Q: What does rev-vdW-DF2//r2SCAN+rVV10 give for the removal of one surface atom as TiF4(g) on fluorinated anatase TiO2(101), with 5.2 terminal F and 5.2 bridging F per nm², after adsorbing 3.4 HF per nm² (1.16 nm² cell) (remark: not checked against measurements; a rebuilt layer, which a real surface needn't reach; an upper bound)?
A: The ΔE_rem (minimum over sites found, any ligands supplied by the surface) is 2.39 eV.

Task: estimate the RPBE//r2SCAN+rVV10 result for the removal of one surface atom as SiCl4(g) on 4H-SiC(0001) with one H per top Si atom, after an uptake of 6.1 HCl nm⁻² (0.98 nm² cell) (remark: not checked against measurements; a rebuilt layer, which a real surface needn't reach; an upper bound; on the hexagonally stacked one of this polytype's two terraces).
Answer: ΔE_rem (minimum over sites found, any ligands supplied by the surface) 0.18 eV